DFT results

tetragonal Cs<sub>2</sub>I<sub>4</sub>Se (space group I4/mmm), (001) in-plane biaxial strain of -3% | r²SCAN+D4 | strain energy per atom 4.747 meV atom⁻¹ | average of the two in-plane principal stresses (tension taken as positive) -0.540 GPa
L12 triiron aluminide | PBEsol+DMFT | largest local d moment surviving at long times in the paramagnet 1.677 Bohr magnetons | largest instantaneous d-shell magnetic moment 2.268 Bohr magnetons | quasiparticle mass renormalization 4.245
Sc2N (space group P-3m1) | AM05 | elastic stiffness c13 30.89 GPa | elastic stiffness c33 191.4 GPa | elastic stiffness c44 4.56 GPa | polycrystalline Poisson's ratio ν (Hill average) 0.357
tetragonal Au<sub>3</sub>Hg<sub>2</sub>In<sub>3</sub>Te<sub>8</sub> (space group P-4) | SevenNet-l3i5 (machine-learned potential) | frequency of the lowest Γ-point optical mode (negative values denote imaginary frequencies) 14.37 1/cm
monoclinic Ag<sub>6</sub>AsPS<sub>8</sub> (space group Pm), under uniaxial strain of -2.4% in the [100] direction, other dimensions fixed | DFT-r2SCAN (remark: without LO-TO splitting) | highest optical phonon frequency at Γ 521 1/cm
rhombohedral As<sub>4</sub>Ga<sub>7</sub>P<sub>2</sub>Sb (space group R3m) | DFT-PBEsol | enthalpy of formation -0.28 eV/atom
AgAu2SF2 (space group Immm) | DFT (LDA) | electronic DOS in a window of about ±0.4 eV centered on the Fermi energy 0.175 states/eV per atom
B1 zirconium nitride, (111) in-plane biaxial strain of -2.4% | DFT-PBEsol | electronic DOS in a window of about ±0.2 eV centered on the Fermi energy 0.311 states/eV per atom | Fermi-surface average of v<sub>F</sub> 10.21 10⁵ m/s | average of the two in-plane principal stresses (tension taken as positive) -11.36 GPa